Computed values

We ran r2SCAN meta-GGA on Zr2Mg in I4/mmm (on the lattice of Zr2Cd) and found that its ρλ figure of merit for basal-plane transport is 11.54 10⁻¹⁶ Ω m².